Simulation summary

PtSiS (space group No. 198) was studied in r2SCAN, where its mean electron effective mass equals 1.40 electron masses.
CsCeS2 (space group No. 194) was studied in r2SCAN+rVV10, where its mean electron effective mass equals 0.84 electron masses.
Within r2SCAN+U, CaNiSbO(PO4)2 (space group No. 62) is found to have a mean electron effective mass of 1.90 electron masses.
Within r2SCAN+U+rVV10, ZnMn5Cl12 (space group No. 12) is found to have a mean electron effective mass of 1.60 electron masses.
Within r2SCAN+rVV10, RbLiSnSe3 (space group P21/m) is found to have a mean electron effective mass of 0.28 electron masses.
CaNi(CO3)2 (space group No. 148) was studied in r2SCAN+U, where its mean electron effective mass equals 5.00 electron masses.
AcPuO5 (space group No. 71) was studied in r2SCAN, where its mean electron effective mass equals 2.90 electron masses.
MgNiSi2O6 (space group No. 15) was studied in r2SCAN+U, where its mean electron effective mass equals 13.00 electron masses.